First-principles data

Crystal	Space group	System	experimental value	Functional	Remark	Result
α-In$_{2}$Se$_{3}$ monolayer (octahedral In down) on a Bi (01$\bar{1}$2) electrode	-	-	-	r2SCAN+rVV10	-	unrelaxed W$_{sep}$ 0.373 J/m²; equilibrium interlayer distance d$_{eq}$ 3.32 Å; WF of the contact 4.16 eV; vacuum-level shift ΔE$_{vac}$ upon sheet adsorption -0.352 eV
rhombohedral AgScO$_{2}$ (0001) on top of trigonal MgI$_{2}$ (0001)	-	-	-	r2SCAN+rVV10	-	ideal work of separation 0.612 J/m²; closest atomic contact across the interface 2.72 Å; interface dipole Δ 0.635 eV
Pnnm FeP2(010) on R-3c Al2O3(0001)	-	-	-	r2SCAN+rVV10 with HSE06 band edges	-	valence band offset E$_{v}$(FeP$_{2}$) − E$_{v}$(Al$_{2}$O$_{3}$) 1.38 eV; conduction band offset E$_{c}$(FeP$_{2}$) − E$_{c}$(Al$_{2}$O$_{3}$) -5.21 eV
ZrSc$_{4}$O	C2/m	-	-	r2SCAN	-	net magnetic moment μ 0.00 Bohr magnetons per atom
cubic NaBr (100)/cubic AlP (110) heterostructure	-	-	-	r2SCAN+rVV10 with HSE06 band edges	-	valence band offset E$_{v}$(NaBr) − E$_{v}$(AlP) -2.27 eV; conduction band offset E$_{c}$(NaBr) − E$_{c}$(AlP) 0.807 eV
Rh3Pd on amorphous SiO2	-	-	-	r2SCAN with HSE06 band edges	a learned potential made the glass; doubtful	hole barrier height 4.63 eV
Fm-3m Al(100) on Pnma AlO2H(100)	-	-	-	r2SCAN+rVV10 with HSE06 band edges	this method failed a lab check: a barrier's change between two metals on one substrate	electron barrier height 3.99 eV; hole barrier height 3.86 eV
antifluorite Na$_{2}$Te (111) on top of cubic GaSb (111)B, fit 2	-	-	-	r2SCAN+rVV10	-	ideal work of separation 0.530 J/m²; closest atomic contact across the interface 2.60 Å; interface dipole Δ -1.62 eV
cubic ZrRh$_{3}$ (110) on top of cubic InAs (110), fit 2	-	-	-	r2SCAN+rVV10	-	closest atomic contact across the interface 2.36 Å; interface dipole Δ -0.0647 eV
cubic Cu$_{3}$TaS$_{4}$ (110) on top of bixbyite Gd$_{2}$O$_{3}$ (110)	-	-	-	r2SCAN+rVV10	-	ideal work of separation 1.18 J/m²; closest atomic contact across the interface 1.84 Å; interface dipole Δ 2.85 eV
Fm-3m Rb2Te(111) on P63/mmc WSe2(0001), fit 2	-	-	-	r2SCAN+rVV10	-	ideal work of separation 0.220 J/m²; closest atomic contact across the interface 3.40 Å; interface dipole Δ -0.891 eV
Nb$_{3}$Ge/SiGe (110) stack	-	-	-	r2SCAN with HSE06 band edges	-	electron barrier height 0.536 eV; hole barrier height 0.498 eV
cubic ZnGa$_{2}$O$_{4}$ (111) on top of hexagonal MoTe$_{2}$ (0001)	-	-	-	r2SCAN+rVV10	-	ideal work of separation 0.760 J/m²; closest atomic contact across the interface 2.53 Å; interface dipole Δ 0.837 eV
Al$_{2}$Zn$_{3}$S$_{6}$	C2	(20$\bar{1}$) surface	-	r2SCAN	-	surface energy 0.60 J/m²
cubic Ge (100) contacted by cubic TiN (100)	-	-	TiN on Ge: Schottky barrier for electrons = 0.18 eV (n-type, sputtered, annealed at 350 C, 1 nm Ti-Ge-N interlayer), Schottky barrier for holes = 0.5 eV (p-type, sputtered, annealed at 350 C, 1 nm Ti-Ge-N interlayer)	r2SCAN+rVV10 with HSE06 band edges	this method failed a lab check: a barrier's change between two metals on one substrate	electron barrier height 0.898 eV; hole barrier height -0.227 eV
α-GaGeTe (0001)/trigonal CaMg$_{2}$N$_{2}$ (0001) heterostructure	-	-	-	r2SCAN+rVV10 with HSE06 band edges	-	valence band offset E$_{v}$(GaGeTe) − E$_{v}$(CaMg$_{2}$N$_{2}$) -0.235 eV; conduction band offset E$_{c}$(GaGeTe) − E$_{c}$(CaMg$_{2}$N$_{2}$) -2.74 eV
V gate on ZrO$_{2}$	-	-	-	r2SCAN with HSE06 band edges	a learned potential made the glass; doubtful	hole barrier height 4.03 eV
cubic CaS (100) contacted by tetragonal TaMoN (001)	-	-	-	r2SCAN+rVV10 with HSE06 band edges	this method failed a lab check: a barrier's change between two metals on one substrate	electron barrier height 0.341 eV; hole barrier height 3.05 eV
tetragonal Mo$_{2}$N (001) on top of hexagonal WC (10$\bar{1}$0), fit 2	-	-	-	r2SCAN+rVV10	-	ideal work of separation 4.26 J/m²; closest atomic contact across the interface 2.02 Å; Φ(Mo$_{2}$N) − Φ(WC) -1.87 eV
tetragonal MoSi$_{2}$ (001) on top of distorted antiperovskite Ca$_{3}$AsN (001), fit 2	-	-	-	r2SCAN+rVV10	this method failed a lab check: work of separation	ideal work of separation 1.09 J/m²
tetragonal CuAl$_{2}$ (101) on top of cubic BeSe (110)	-	-	-	r2SCAN+rVV10	-	closest atomic contact across the interface 2.28 Å; interface dipole Δ 0.168 eV
trigonal ZrSe$_{2}$ (0001) on top of cubic CsPbCl$_{3}$ (110)	-	-	-	r2SCAN+rVV10	-	ideal work of separation 0.189 J/m²; closest atomic contact across the interface 3.26 Å; interface dipole Δ -0.357 eV
cubic LaPd$_{3}$ (111) on top of orthorhombic LaYO$_{3}$ (110), fit 2	-	-	-	r2SCAN+rVV10	-	closest atomic contact across the interface 2.30 Å; interface dipole Δ 1.63 eV
Cu (001) bonded to TaN (10$\bar{1}$1) (ε-TaN type)	-	-	-	r2SCAN+rVV10	-	ideal work of separation 2.75 J/m²; adhesion energy W$_{ad}$ (capped at twice the metal's surface energy) 2.75 J/m²; contact angle (CA) 68.9 degrees; interlayer distance at the interface 1.60 Å
P63/mmc Ru(10-10) on Fm-3m ThGe(100)	-	-	-	r2SCAN+rVV10	-	ideal work of separation 3.96 J/m²; closest atomic contact across the interface 2.37 Å; Φ(Ru) − Φ(ThGe) 1.07 eV
GaSb/Hg$_{x}$Cd$_{1-x}$Se (x = 0.25) heterojunction, coherently strained to (110)-oriented GaSb	-	-	-	HSE06+SOC	-	valence band offset E$_{v}$(GaSb) − E$_{v}$(Hg$_{0.25}$Cd$_{0.75}$Se) 1.26 eV; computed band gap E$_{g}$ of GaSb 0.593 eV; computed band gap E$_{g}$ of Hg$_{0.25}$Cd$_{0.75}$Se 0.922 eV
3C-Ag (110) on top of orthorhombic Ba$_{2}$ZnAs$_{2}$ (010)	-	-	-	r2SCAN+rVV10	this method failed a lab check: work of separation	ideal work of separation 0.958 J/m²
orthorhombic ZnSiN$_{2}$ (100) contacted by hexagonal C (0001)	-	-	-	r2SCAN+rVV10 with HSE06 band edges	this method failed a lab check: a barrier's change between two metals on one substrate	electron barrier height 2.58 eV; hole barrier height 2.30 eV
monoclinic PbTi$_{3}$O$_{7}$ (001) on top of orthorhombic RuSb$_{2}$ (010)	-	-	-	r2SCAN+rVV10	-	ideal work of separation 0.403 J/m²; closest atomic contact across the interface 2.16 Å; interface dipole Δ 0.0281 eV
In$_{x}$Al$_{1-x}$As (x = 0.0625)/ZnS$_{1-x}$Se$_{x}$ (x = 0.625) heterojunction, coherently strained to (110)-oriented GaAs	-	-	-	HSE06+SOC	this method failed a lab check: barrier for electrons	conduction band offset E$_{c}$(ZnS$_{0.375}$Se$_{0.625}$) − E$_{c}$(In$_{0.0625}$Al$_{0.9375}$As) -0.210 eV
tetragonal ThOTe (001)/zircon-type HfSiO$_{4}$ (110) heterostructure	-	-	-	r2SCAN+rVV10 with HSE06 band edges	-	valence band offset E$_{v}$(ThOTe) − E$_{v}$(HfSiO$_{4}$) 3.92 eV; conduction band offset E$_{c}$(ThOTe) − E$_{c}$(HfSiO$_{4}$) -2.83 eV
rhombohedral Pd$_{20}$Te$_{7}$ (10$\bar{1}$1) on top of tetragonal Nb$_{3}$B$_{2}$ (100)	-	-	-	r2SCAN+rVV10	-	ideal work of separation 3.96 J/m²; closest atomic contact across the interface 2.21 Å; Φ(Pd$_{20}$Te$_{7}$) − Φ(Nb$_{3}$B$_{2}$) 0.798 eV